Calculated properties

DFT (r2SCAN) run on TaIr7 in P-6m2, (10-10) face finished: surface energy = 2.77 J/m²
DFT (r2SCAN) run on Ca4Al6O12(O2) in Fmm2, (131) surface finished: surface energy = 1.38 J/m²
r2SCAN+rVV10 run on tricarbon disulfide in Cmce, (203) face finished: surface energy = 0.13 J/m²
r2SCAN+rVV10 run on In2SnSe in I-42d, (102) surface finished: surface energy = 0.54 J/m²
DFT (r2SCAN) run on CoGaAl2O6 in Cm, (010) surface, no spin finished: surface energy = 2.27 J/m²
r2SCAN+D4 run on molybdenite (molybdenum(IV) sulfide) in P63/mmc, (0001) face finished: surface energy = 0.17 J/m²
DFT (r2SCAN) run on AgNi2O4 in P2/m, (100) surface finished: surface energy = 0.75 J/m²
DFT (r2SCAN) run on Ta2Ru4SnGe in P4/mmm, (113) face finished: surface energy = 1.88 J/m²
DFT (r2SCAN) run on Ta6FeIr in Pm-3, (110) face finished: surface energy = 3.14 J/m²
DFT (r2SCAN) run on BeWN2 in P63mc, (10-11) surface (remark: may be polar) finished: surface energy = 2.71 J/m²
DFT (r2SCAN) run on Pt5Ga3 in Cmmm, (131) face finished: surface energy = 1.39 J/m²
DFT (r2SCAN) run on NbSiBi in P4/nmm, (001) face finished: surface energy = 0.47 J/m²